Computed values

When a P_O center in beta-Ga2O3 [C2/m] (P off-center from the threefold O site adjoining two tetrahedrally coordinated Ga, charge state -1, at 1×10²⁰ defects cm⁻³, excluding scattering by free carriers) is calculated with PBEsol (partly with r²SCAN force constants) + T-matrix and Boltzmann transport (remark: the same calculation in r2SCAN missed its lab check on dopants that give free carriers; the longest shear waves are probably too slow), the average defect scattering rate of 1 THz phonons from mass contrast alone is 0.0040 ns⁻¹.
We ran HSE06 (partly with r²SCAN force constants) + T-matrix and Boltzmann transport on Ta on Ga's site in ZnInGaO4 [R3m] (ordered model, charge +2, no free-carrier scattering, 1e20 defects/cm³) (remark: the same calculation in r2SCAN missed its lab check on dopants that give free carriers; the real, disordered material conducts heat much less well) and found that its average defect scattering rate of 0.5 THz phonons from mass contrast alone is 0.014 ns⁻¹, its average defect scattering rate of 1 THz phonons from mass contrast alone is 0.24 ns⁻¹, its average defect scattering rate of 1.5 THz phonons from mass contrast alone is 1.5 ns⁻¹, its average defect scattering rate of 2 THz phonons from mass contrast alone is 6.1 ns⁻¹, its average defect scattering rate of 3 THz phonons from mass contrast alone is 13 ns⁻¹ and its average defect scattering rate of 4 THz phonons from mass contrast alone is 47 ns⁻¹.